Computed values

r²SCAN predicts that Li4Mn2Sb3 (#44) has a formation enthalpy of -0.51 eV/atom.
HSE gives PbAu2S2 (#15) a theoretical VBM–CBM gap of 1.61 eV.